Calculations on LuSc2F9 (space group R-3, rhombohedral) with DFT-PBEsol yield a static dielectric constant of 35.

When HfSe2 (CdI2 type, P-3m1) at ambient pressure is measured, a = 3.748 Å. When HfSe2 (P-3m1) at ambient pressure is measured, the density is 7.46 g/cm³. With r2SCAN+D3(BJ), we obtain for CdI2-type HfSe2 (at 2 GPa) a unit-cell parameter a of 3.708 Å, a unit cell dimension c of 5.990 Å, a ρ of 7.830 g cm⁻³, a mean nearest-neighbour distance of 2.648 Å, a smallest first-neighbour distance of selenium of 2.648 Å and a maximum first-shell bond length around selenium of 2.648 Å.

Calculations on La4O4TeS (space group Cmmm, orthorhombic) (-0.8% biaxial strain in the (100) plane) with DFT-r2SCAN yield a lowest optical phonon frequency at Γ (imaginary shown as negative) of 50.37 cm-1, an average high-frequency dielectric constant of 5.673 and a n_∞ (orientational average) of 2.382.

With PET-OMAD-S (machine-learned potential), we obtain for CsTiO6Cl (space group P312, trigonal) (+1.2% biaxial strain in the (0001) plane) an E_strain of 3.310 meV per atom and an average in-plane normal stress (+ tensile, − compressive) of 2.868 GPa.

Calculations on Ga4BAs5 (space group I-4m2, tetragonal) (+1% uniaxial strain along [100]) with PBEsol+D3 yield a calculated band gap of 0.5 eV.

With SCAN+rVV10, we obtain for LaAgCdSb2 (space group P3m1, trigonal) (remark: doubtful: the gap is so narrow that the bands may be inverted) an average electron effective mass of 0.26 m₀.

With mBJ, we obtain for Na2ZnO2 (space group I4/mmm) a calculated direct gap E_g,dir of 3.423 eV.

With DFT-PBEsol, we obtain for Ba2Zn2OSe2F2 (space group I4/mmm, tetragonal) (remark: without LO-TO splitting) a top zone-centre optical mode of 341 cm-1.

With DFT-HSE06, we obtain for CsAuCdTe2 (space group Cmme, orthorhombic) a volume of 38 A^3/atom.

Calculations on Al4CO4 (space group Cmc21) (+0.5% biaxial strain in the (001) plane) with DFT-HSE06 yield a calculated band gap of 5.2 eV.

With DFT-HSE06, we obtain for La3SnO (space group Pm-3m, cubic) (+1.6% biaxial strain in the (001) plane, other dimensions held) an electronic DOS in a window of about ±0.2 eV centered on the Fermi energy of 0.789 states/eV per atom, an E_strain of 6.771 meV per atom and an average in-plane normal stress (+ tensile, − compressive) of 2.549 GPa.

Calculations on Gd2B (space group R-3m, rhombohedral) with DFT-r2SCAN yield an electronic DOS in a window of about ±0.2 eV centered on the Fermi energy of 0.887 states/eV per atom, a Fermi velocity averaged over the Fermi surface of 2.396 10⁵ m/s, a near-E_F spin polarization of -36.36 % and a largest local magnetic moment (spin contribution) of 7.032 μB.